Computed values

Calculations on gaseous Zn(SiH3)2⁺ (doublet, cation of: bis(silyl)zinc) with ωB97X-D3(BJ) yield a Zn-Si distance (center to ligand) of 2.498 Å and a Si-Zn-Si angle of 180 degrees.